ωB97M-V/SMD//B3LYP-D4 gives the aqueous cleavage of the Si-Si bond of Si(SiH3)F2-SiH3 (a cluster model of silicon) by HO2⁻ (keeping its O-O bond) (3 further explicit waters, etchant at 1 mol/L, associative path) (remark: this method missed its lab check) a reactant-complex free energy at 25 °C, referenced to the free reactants of 14.8 kJ mol⁻¹, a G(adduct intermediate) − G(separated reactants) at 25 °C of -50.2 kJ mol⁻¹, a Gibbs energy of the second transition state relative to the separated reactants (Si-O forms, Si-Si breaks and H transfer, 25 °C) of 10.6 kJ/mol and a G(product complex) − G(separated reactants) at 25 °C of -158.2 kJ mol⁻¹.
harmonic transition-state theory on rev-vdW-DF2 gives the reaction Al(CH3)3* → Al(CH3)2* + CH3* on Al/Ni-terminated NiAl(110) precovered with 5.3 CH3 per nm² (0.94 nm² of surface per periodic cell) (remark: this method missed its lab check on clean surfaces' barriers; the saddle has no imaginary mode on a rigid slab; may be too fast, as any rise to the separated fragments isn't counted) a log10 of the forward rate constant in s⁻¹ at 200 °C of 10.6, a log10 of the forward rate constant in s⁻¹ at 300 °C of 10.9, a log10 of the forward rate constant in s⁻¹ at 400 °C of 11.1 and a log10 of the probability of reaction per impinging gas molecule at 300 °C, provided the layer does not block it of -0.2.
harmonic transition-state theory on r2SCAN+rVV10//rev-vdW-DF2 gives the reaction ZnCl2* → ZnCl* + Cl* on Co(0001) (remark: the same calculation in rev-vdW-DF2 missed its lab check on barriers; the saddle is mainly another motion than the bond's breaking; further bonds break past the saddle) a log10 of the forward rate constant in s⁻¹ at 200 °C of 12.2, a log10 of the forward rate constant in s⁻¹ at 300 °C of 12.2, a log10 of the forward rate constant in s⁻¹ at 400 °C of 12.2, a log10 kb (s⁻¹ per site, unit coverages) at 300 °C of 5.7 and a log10 of the reactive sticking coefficient at 300 °C of 0.0.
PBEsol on r2SCAN+rVV10 geometries gives a freestanding (010)-oriented HfO2 thin film 8 cation layers thick, cut from the ferroelectric orthorhombic Pca2_1 phase (polar axis along c, 2 O per surface replaced by 2 F each, per 26 Å² cell) (remark: not checked against measurements) an E_surf (mean of both faces, relative to the crystal and free HF and H2O at 0 K) of -1.0 J/m^2, a total energy referenced to the monoclinic (P21/c) bulk crystal and isolated HF and H2O at T = 0 K of -136.0 meV per cation, an energy of the uncleaved crystal above the bulk monoclinic phase (space group P21/c) of 60.0 meV per cation, an energy of the exchange reaction between the bare film and HF, evolving H2O, per O replaced by 2 F (negative if exothermic) of -2.357 eV and an abs(E_vac(top face) − E_vac(bottom face)) of 0.00 eV.
HSE06 + Boltzmann transport with a constant relaxation time gives Y2Au2In (P4/mbm) (r2SCAN structure) (remark: the same calculation in r2SCAN missed its lab check on Hall coefficients for a constant mean free path; the mean Hall coefficient's sign depends on the scattering that is assumed; so anisotropic that a polycrystal's value can lie far from the mean) a normal Hall coefficient at 295 K (low field along a, negative for n-type conduction) of -1.04 ×10⁻¹⁰ m³/C, an ordinary Hall coefficient R0 in the low-field limit (T = 295 K, H ∥ c, negative for electrons) of -3.77 ×10⁻¹⁰ m³/C and an ordinary RH at 295 K (low-field limit, directional average, negative if electron-like) of -1.95 ×10⁻¹⁰ m³/C.
ωB97M-V//ωB97X-D3(BJ) gives the gas-phase dissociative ionization e⁻ + Mo(C4H6)(CO) → Mo(CO) + 1,3-C4H6⁺ + 2 e⁻ (ligand: butadiene) (remark: not checked against measurements; unsure, as CCSD(T) disagrees) a thermochemical threshold at 0 K of 11.59 eV.
r2SCAN+rVV10 gives a substrate-free ultrathin film of anatase-type TiO2 (parent space group I41/amd, (112) orientation, 6 cation layers) (2 F in place of one O, substitution density 1 per 29 Å² on each surface) (remark: not checked against measurements) an effective co-ordination number of cation layer 1, counting inwards from each face and averaging the two of 4.9, an effective co-ordination number of cation layer 2, counting inwards from each face and averaging the two of 5.8 and an effective co-ordination number of cation layer 3, counting inwards from each face and averaging the two of 5.9.
RPBE-D3//r2SCAN+rVV10 predicts that atomic O adsorbed on a free monolayer of h-BN (coverage of 0.74 nm⁻²) (remark: not checked against measurements) has a ΔE_ads (negative means binding) of -1.62 eV and an E_ads (vs. ½ O2) of 1.28 eV.
r2SCAN-D4//ωB97X-D3(BJ) predicts that the ligand redistribution TaBr5(g) + SiH2Cl2(g) → TaHBr4(g) + SiHBrCl2(g) (remark: not checked against measurements) has a ΔH_rxn at 298 K of 29.5 kJ mol⁻¹.
HSE06 ΔSCF on r2SCAN+rVV10 geometries predicts that an O atom (in C5H9O2; bonded to H and C; donating an H bond to O) of reacted acetylacetone (enol) (turned into C5H9O2 (with H from the slab, on Si)) on Si(100)-(2×1):H with H–Si–Si–H dimers (surface coverage 0.85 nm⁻²) (remark: other products may be lower) has an O 1s BE (vs. E_vac of the adsorbate-free surface, one-point calibration to experiment) of 537.30 eV.
optB86b-vdW on r2SCAN geometries gives dissolved Mo in Ti5Si3 (P63/mcm) (chemical potentials bounded by the elemental phases or spontaneous vacancy formation, competing compounds not considered) (remark: not checked against measurements; a lower, disordered structure isn't counted; this route is in doubt) an equilibrium Ea for interstitial diffusion from the ground-state site, Ti-rich of 2.75 eV and an equilibrium Ea for interstitial diffusion from the ground-state site, Si-rich of 3.99 eV.
harmonic transition-state theory on rev-vdW-DF2 predicts that AlBr2_ads → AlBr_ads + Br_ads on aluminum-terminated Al3Ta(110) (remark: this method missed its lab check on barriers; the surface itself rearranges) has a log10 kb (s⁻¹ per site, unit coverages) at 300 °C of 11.0.
ωB97M-V//ωB97X-D3(BJ) predicts that gaseous MoSF⁻ (quintet, anion of: fluorosulfidomolybdenum) (remark: a ground state's spin is unsure) has an E(triplet) − E(quintet) of 0.03 eV.
PBEsol on r2SCAN+rVV10 geometries gives perovskite BaSnO3 ((001) film at 0% biaxial strain, space group Pm-3m, pseudocubic axes a ≤ b) (remark: not checked against measurements) an a-axis Born effective charge averaged over the O atoms of -2.40 e, a mean Born charge of oxygen in the b direction of -2.40 e and a mean Born effective charge Z*cc of O of -2.41 e.
HSE06 gives an O vacancy with added S near the interface of amorphous HfO2 on amorphous In3GaZn2O8 (0.1 Å into the amorphous HfO2 from interface 1) (remark: one site in one model) a spin-only total magnetic moment of the supercell, charge state +2 of 0.00 μB, a shortest bond length of the S atom, to O, charge state +2 of 1.67 Å and a Q(S) from IAO analysis, charge state +2 of -0.12 e.
HSE06 (relaxed in HSE06) gives an extra H2O (molecular or dissociated to form two hydroxyls) in amorphous InGaZnO4 (at a site beside a void where it rests at charge 0 as two hydroxyls, with O bonded to Zn at 2.01 Å, Zn at 2.06 Å, In at 2.20 Å, and O bonded to Ga at 2.02 Å, In at 2.12 Å, Fermi level at the conduction band minimum, against water vapour) (remark: a learned potential made the glass; not checked against measurements, and a related check on crystals missed; without dispersion; one site in one model) an E^f (q = 0) of -0.83 eV.
PBEsol gives wurtzite AlN with Li on 4.17% of the cation sites and Si on 8.33% of the cation sites (stress-free, one quasi-random Al42Si4Li2N48 cell) (remark: not checked against measurements) a unit-cell parameter a of 3.104 Å and a c-axis length of 4.964 Å.
ωB97X-D3(BJ) predicts that gaseous GaCl2(OCH2CF3)⁻ (doublet, anion of: dichloro(2,2,2-trifluoroethoxo)gallium) has a Ga–Cl interatomic distance (central atom to ligand) of 2.262 Å, a d(Ga–O) of 1.864 Å, a Cl–Ga–Cl valence angle of 106 deg and an angle between the Ga–Cl and Ga–O bonds of 105 deg.
harmonic transition-state theory on r2SCAN+rVV10//rev-vdW-DF2 predicts that the reaction cyclo[CCHCH(O)CHCH]* → cyclo[CCCH(O)CHCH]* + H* on Ir(211) (remark: the same calculation in rev-vdW-DF2 missed its lab check on barriers) has a log10 of the forward rate constant in s⁻¹ at 200 °C of 8.4, a log10 of the forward rate constant in s⁻¹ at 300 °C of 9.2, a log10 of the forward rate constant in s⁻¹ at 400 °C of 9.9 and a log10 kb (s⁻¹ per site, unit coverages) at 300 °C of 3.8.
r2SCAN on PBEsol geometries gives randomly placed Si atoms on Hf sites in HfN (Fm-3m) (2.9 per 100 lattice sites, or 6% of the Hf sites) a N(EF) of 0.28 states/(eV atom).
r2SCAN ΔSCF gives an O atom (neighbours Ga at 1.81 Å (which has 4 O), Zn at 2.00 Å (5 O), In at 2.15 Å (6 O), In at 2.51 Å (6 O)) in amorphous In-Ga-Zn-O (In:Ga:Zn = 2:2:1) (defect-free, melt-quenched sample 8) (remark: not checked against measurements; a learned potential made the glass) an O 1s core-level binding energy shift relative to the O average in the defect-free film of -0.12 eV.
r2SCAN with HSE06 band edges predicts that nickel at the indium position in wurtzite InN (P63mc) (μ_Ni = -0.6 eV and μ_In = 0 eV, referenced to the elements) (remark: an unsure finite-size correction; not checked against measurements) has a defect formation energy at the valence band maximum (q = +3) of 2.24 eV, a defect formation energy at the valence band maximum (q = +1) of 2.84 eV, a defect formation energy at the valence band maximum (q = 0) of 2.74 eV, a defect formation energy at the valence band maximum (q = -1) of 4.29 eV and a midgap formation energy of 2.74 eV.
transition-state theory on RPBE-D3(0) on r2SCAN+rVV10 geometries predicts that one He atom on free-standing monolayer 1H-MoS2 with two S vacancies, one in each face and as close as they can be (remark: not checked against measurements; bonds of the sheet break open; rough, by a factor of ten or more; no tunnelling) has a log10 of the crossing frequency in s⁻¹ through a single pore from the gas at 1 bar, 25 °C of -65.5 and a log10 of the crossing frequency in s⁻¹ through a single pore from the gas at 1 bar, 400 °C of -25.3.
B2GP-PLYP-D3(BJ)//ωB97X-D3(BJ) predicts that the process TiCl2(NH2)(g) + e⁻ → TiCl(NH2)(g) + Cl⁺(g) + 2e⁻ (remark: not checked against measurements) has a thermochemical threshold at 0 K of 17.74 eV.